Neutral Rh on the Ta site (Rh_Ta) in TaRhCu2 [I-4m2] (36 atoms per supercell) was studied in r2SCAN+SOC, where its average DOS within approximately ±0.4 eV of the Fermi level equals 0.499 states/eV per atom.
Li substituting for Si (Li_Si) in Co3Si [P63/mmc] (doped with 25% lithium) was studied in r²SCAN (remark: doubtful: the cells may be in different spin or electronic states, so their differences needn't come from the stated change), where its average DOS within approximately ±0.4 eV of the Fermi level equals 0.844 states/eV per atom and its total magnetic moment per cell equals 17.27 μ_B.